Computed values

Co₃NiSi₄Zr₄ (space group I-42m) / DFT (PBEsol) / cell volume per atom 15.9 Å^3/atom